BeMgP4Si2 (#82), electrons
functional: HSE06 + spin-orbit coupling
S (900 K, doping 1e+18 cm⁻³): -575 μV K⁻¹
S (900 K, doping 1e+19 cm⁻³): -381 μV K⁻¹
S (900 K, doping 1e+20 cm⁻³): -213 μV K⁻¹
S (900 K, doping 1e+21 cm⁻³): -95 μV K⁻¹

AsKO2 (#57), holes
functional: r²SCAN + spin-orbit coupling
remark: The holes are so heavy that they may hop rather than move in bands, which the calculation assumes
S (900 K, doping 1e+18 cm⁻³): 865 μV K⁻¹
S (900 K, doping 1e+19 cm⁻³): 666 μV K⁻¹
S (900 K, doping 1e+20 cm⁻³): 468 μV K⁻¹
S (900 K, doping 1e+21 cm⁻³): 268 μV K⁻¹